Crystal, Functional, Remark, "Formation energy relative to CH₄(g), NH₃(g), SiH₄(g) and H₂(g) [eV]"
SiH₂N(C(CH₃)(NCH₃))(CH₃) adsorbed on Co/Si-terminated CoSi(100), optB88-vdW//rev-vdW-DF2, the same calculation in rev-vdW-DF2 missed its lab check, 1.52